{"compound": "(650) cubic Cu surface", "space_group": "No. 225", "system": "stepped surface with (110) terraces, unreconstructed", "method": "LDA on rescaled PBEsol geometries", "remark": "not checked against measurements", "workfunction [eV]": 4.8, "experimental value": "Cu (Fm-3m): work function 4.46 eV (mean of literature values, contact potential)"}